DFT results

1. Pr3Si2 (R-3, no. 148), (10-11)-oriented surface: DFT (PBEsol) surface energy γ 0.94 J/m²